Simulation summary

HSE06 hybrid DFT gives the neutral Sn vacancy in titanium tin carbide (Ti3SnC) (space group No. 63) (30-atom cell) an electronic density of states near the Fermi level (within about 0.4 eV) of 0.518 states/eV per atom.
LAK predicts that a Lu substitutional on Sr in strontium copper antimonide (SrCuSb) (space group No. 194) (25% Lu) has an electronic density of states near the Fermi level (within about 0.4 eV) of 0.327 states/eV per atom.
DFT-LDA predicts that Sb substituting for Ge in MgYGe (space group I4/mmm) (1 in 10) has an electronic density of states near the Fermi level (within about 0.4 eV) of 0.347 states/eV per atom.
HSE06 hybrid DFT gives intermetallic Nb2V3Tl (space group No. 38) an electronic density of states near the Fermi level (within about 0.4 eV) of 0.538 states/eV per atom and a formation energy referenced to the Cmmm phases of V5Tl and Nb5Tl of 43.48 meV/atom.